| formula | space group | system | method | remark | result | observed |
|---|---|---|---|---|---|---|
| GaAl4N2As3 | R3m, rhombohedral | (0001) in-plane biaxial strain of +1.5% | r²SCAN | - | strain component in the direction normal to (0001) -0.702 % | - |
| AgZn3InSe5 | P1, triclinic | keeping the AgZn3InS5 lattice | r²SCAN | without LO-TO splitting | ω_max(Γ) 291 cm-1 | - |
| In3Ga2Sb3Te3 | Pmm2, orthorhombic | - | optB88-vdW | doubtful: it includes the strain energy of another functional's geometry | enthalpy of mixing ΔH_mix from the Pmm2 end members Ga5Sb3Te3 and In5Sb3Te3 3.910 meV atom⁻¹ | - |
| Ge2SSe3 | P-1 | on the lattice of Hf2SSe3 | rev-vdW-DF2 | - | density of states within about 0.4 eV of the Fermi energy 0.509 states/eV per atom | - |
| LiAlTe2O8 | C2/m, monoclinic | - | r²SCAN | - | volume per atom 12.5 Å3/atom | - |
| LaPtP | P-6m2, hexagonal | - | HSE | - | lowest Γ-point phonon frequency excluding acoustic modes (imaginary reported as negative) 67.27 cm-1 | - |
| GaB2N2As | P3m1, trigonal | keeping the GaB2N2P lattice | rVV10 | without LO-TO splitting | ω_max(Γ) 959 cm-1 | - |
| SrZrCu2Zn2 | P-3m1 | on the lattice of SrZrPt2Zn2 | GGA-PBEsol | doubtful | ω_p ∥ c 1.847 eV; bulk resistivity × MFP, c direction 51.24 10⁻¹⁶ Ω m² | - |
| MoPd5 | Cmmm, orthorhombic | - | MACE-MPA-0 (machine-learned potential) | - | bulk modulus K 184 GPa | - |
| BaSrO2 | P4/mmm, tetragonal | - | r2SCAN+D3(BJ)-ATM | - | volume per atom 19.2 Å3/atom | - |
| Al5As3Sb2 | Imm2, orthorhombic | - | TM | - | calculated band gap E_g 0.67 eV | - |
| Al2B2P3Sb | R3m, rhombohedral | - | r²SCAN | - | lowest Γ-point phonon frequency excluding acoustic modes (imaginary reported as negative) 82.22 cm-1; lattice thermal conductivity at 300 K, averaged over x, y and z 30.53 W/mK; κ_ph(300 K) perpendicular to the c axis 37.76 W/mK; isotopically pure lattice thermal conductivity κ_pure at 300 K, averaged over x, y and z 31.01 W/mK | - |
| AcHgO6I | P312, trigonal | ε_biax = +3% in the (0001) plane, all other strains zero | r2SCAN+D3(BJ) | - | lowest Γ-point phonon frequency excluding acoustic modes (imaginary reported as negative) 38.55 cm-1; direction-averaged optical dielectric constant 3.904; direction-averaged n(0) 1.976 | - |
| AlBN2 | R3m, rhombohedral | - | GGA-PBEsol | without LO-TO splitting | ω_max(Γ) 1152 cm-1 | - |
| pilsenite (Bi4Te3) | R-3m, rhombohedral | - | DFT-LDA | - | formation energy -0.16 eV atom⁻¹ | - |
| Cs2ThBr5I | I4mm, tetragonal | under uniaxial strain of -0.8% in the [100] direction | r2SCAN+rVV10 | - | calculated lowest direct band-gap energy E_dir 4.123 eV | - |
| cubic ZnO2 | - | (001) in-plane biaxial strain of +2% | PET-OMat-S (machine-learned potential) | - | strain energy per atom 4.620 meV atom⁻¹; average in-plane stress (tensile positive) 3.496 GPa | - |
| Ga2SeS4 | C2/m, monoclinic | - | DFT-LDA | - | volume per atom 20.6 Å3/atom | - |
| MgTi2Rh3 | P4/mmm, tetragonal | - | optB88-vdW | doubtful: it includes the strain energy of another functional's geometry | formation energy -0.80 eV atom⁻¹ | - |
| RbNa5P2 | P3m1, trigonal | - | RS-DDH | - | calculated band gap E_g 0.75 eV | - |
| Ca2VO3 | Immm, orthorhombic | under uniaxial strain of +0.8% in the [010] direction | HSE | - | a-axis length 3.263 angstrom; lattice parameter b 4.672 angstrom; c-axis lattice parameter 9.752 angstrom; density ρ 4.001 g/cm^3; mean NN distance 2.256 angstrom; shortest O–X distance (X in the first shell) 2.216 angstrom | - |
| α-Ti | P63/mmc, hexagonal | (10-10) in-plane biaxial strain of +2.4% | AM05 | - | lowest Γ-point phonon frequency excluding acoustic modes (imaginary reported as negative) 120.9 cm-1 | - |
| AgMnInS3 | P1, triclinic | (001) in-plane biaxial strain of +2% | HSE | - | largest single-site spin moment (m_max) 4.458 Bohr magnetons; strain energy per atom 5.028 meV atom⁻¹; average in-plane stress (tensile positive) 1.673 GPa | - |
| FrPdO2 | Cmcm, orthorhombic | - | r²SCAN | - | volume per atom 25.3 Å3/atom | - |
| Mo3Co | Cmmm, orthorhombic | - | MACE-MPA-0 (machine-learned potential) | - | bulk modulus K 286 GPa | - |
| beta-Ga2O3 | C2/m | +3% biaxial strain in the (010) plane | HSE | - | calculated lowest direct band-gap energy E_dir 3.841 eV; strain energy per atom 21.34 meV atom⁻¹; average in-plane stress (tensile positive) 10.41 GPa | unstrained Ga2O3 (β, C2/m): smallest direct gap 4.9 eV (ARPES) |
| Sr2ScSbO6 | R-3 | - | r2SCAN+D3(BJ)-ATM | - | directional harmonic mean hole mass ⟨1/m_h*⟩⁻¹ 2.175 m_0 | - |
| Co2TiSi2 | I4/mmm, tetragonal | - | HSE12s | - | calculated band gap E_g 0.00 eV | - |
| Ca4MgZnP2As2 | Cm, monoclinic | - | r²SCAN | - | total (electronic + ionic) dielectric constant 15.5 | - |
| Y2HfC3 | I4/mmm, tetragonal | - | r²SCAN | - | electron-phonon resistivity at 300 K 17.8 micro-ohm cm | - |
| TiNb2WP4 | Pmm2, orthorhombic | - | r2SCAN+SOC | - | formation energy -0.95 eV atom⁻¹ | - |
| Ga2Te4S | C2/m, monoclinic | - | r2SCAN+D3(BJ) | - | formation energy -0.21 eV atom⁻¹ | - |